Calculated properties

r2SCAN run on Mn2Fe4Ni (space group R-3m, No. 166), (0001) surface plane, 13.9 Å film (remark: doubtful) finished: workfunction = 5.1 eV
vdW-DF3-opt2 run on RhAuSn2 (space group P-3m1, No. 164), (11-20) surface plane, 10.4 Å film finished: workfunction = 4.8 eV
PBEsol run on BaSr, (001)-oriented film, about 10 Å thick, with Ca for the outermost Sr finished: workfunction = 2.5 eV
PBEsol run on AuSn (space group Pnma, No. 62), (001) surface plane, 11.1 Å film finished: workfunction = 4.3 eV
r2SCAN run on C40 TiSi2, (11-20) surface plane, 6.2 Å film finished: workfunction = 4.1 eV; vs measured: TiSi2 (Fddd): work function = 3.95 eV
PBEsol run on Pd2AuBi, (110)-oriented film, about 9 Å thick, with Ag for the outermost Au finished: workfunction = 4.5 eV
v2-sregTM run on Ca3Pt2Au (space group Cmmm, No. 65), (100) surface plane, 4.9 Å film (remark: doubtful) finished: workfunction = 2.8 eV
r2SCAN run on TiRuPtAl (space group P4mm, No. 99), (110) surface plane, 11.1 Å film finished: workfunction = 4.6 eV
r2SCAN run on Sc5BiTe4 (space group Immm, No. 71), (010) surface plane, 8.8 Å film finished: workfunction = 3.2 eV
r2SCAN run on Y2ZrIr3 (space group P63/mmc, No. 194), (10-10) surface plane, 14.6 Å film finished: workfunction = 3.5 eV
PBEsol run on W2RuNi, (100)-oriented film, about 8 Å thick ({110} on the underlying tetragonal axes) finished: workfunction = 4.7 eV
r2SCAN run on CaPt4Ge2 (space group P42/mnm, No. 136), (001) surface plane, 3.9 Å film finished: workfunction = 4.2 eV
r2SCAN+SOC run on LaPdAgSn2 (space group P4/nmm, No. 129), (100) surface plane, 9.1 Å film finished: workfunction = 4.1 eV
r2SCAN run on BaMnFeP2 (space group I-4m2, No. 119), (100) surface plane, 5.7 Å film finished: workfunction = 3.2 eV
HLE17 run on NiAl2, (100)-oriented film, about 8 Å thick ({100} on the underlying tetragonal axes), with Ga for the outermost Al finished: workfunction = 5.1 eV
r2SCAN run on RuIr (space group P-3m1, No. 164), (10-10) surface plane, 9.4 Å film finished: workfunction = 5.1 eV
PBEsol run on NiAgCu2 (space group I4/mmm, No. 139), (100) surface plane, 5.6 Å film finished: workfunction = 4.8 eV
r2SCAN+SOC run on Nb2RhS6 (space group C2/m), sheet, 2 layers finished: workfunction = 6.1 eV
PBEsol run on ZrGe3, (001)-oriented film, about 10 Å thick, with Hf for the outermost Zr finished: workfunction = 4.4 eV
HSEsol run on Au2Ag8Zn, (001) film, about 12 Å thick (on the ordered crystal's own axes), with Cd for the outermost Ag finished: workfunction = 4.1 eV
r2SCAN+SOC run on Ti2TaNbN4 (space group I4/mmm, No. 139), (100) surface plane, 10.8 Å film finished: workfunction = 2.9 eV
PBEsol run on Mg2Pd3Sb, (11-20)-oriented film, about 9 Å thick (on the ordered crystal's own axes), with Cd for the outermost Mg finished: workfunction = 4.5 eV
r2SCAN run on RhCu2Al3 (space group P-3m1), (11-20) surface, 6.3 Å film finished: workfunction = 4.8 eV
HSE06 run on Nb4VRu (space group P4/mmm, No. 123), (110) surface plane, 11.2 Å film finished: workfunction = 4.4 eV